Calculated properties

Task: estimate the PBEsol result for a neutral missing hafnium atom (v_Hf) in Hf₃Ru₃BiAs₂ in P3 (27 atoms per supercell).
Answer: density of states within about 0.4 eV of the Fermi level 0.432 states/eV per atom